Formula	Symmetry	Case	Theory	Average volume per atom [Å³ per atom]
orthorhombic ordered Hf1.5ZrTi0.5Sn	No. 69	-	HSE06	21
tetragonal Na2PbGeTe4	No. 121	-	PBEsol	30
tetragonal Sc3Pd2Zn	No. 123	-	TM	18
orthorhombic RuAl2	No. 70	-	LDA	13
BaY2O4	Fd-3m	-	PBEsol	17
InGa2P3	I-4m2	+1.2% biaxial strain in the (001) plane	MS1	23
tetragonal Al3P2N	No. 119	-	LDA	16
tetragonal ZrVGe	No. 129	-	PET-MAD-S 1.6 (machine-learned potential)	17
rhombohedral In2CoNiSb2	No. 160	-	HSE06	19
cubic NaAg3HfS4	No. 215	-	MACE-MPA-0+D3(BJ) (machine-learned potential)	25
Cs2NiBr5	I4mm	-	MS1	40
trigonal HfMoS3Te	No. 156	2 GPa	rVV10	21